Calculations on the (100) facet of tetragonal BaZnBiSb in I4/mmm (4.5 Å thick film) with HSE yield an E_vac − E_CBM of 3.78 eV. Calculations on the (100) facet of tetragonal Ge3Si2C in I-4m2 (3.7 Å thick hydrogen-passivated film) with r²SCAN yield an E_vac − E_CBM of 3.38 eV.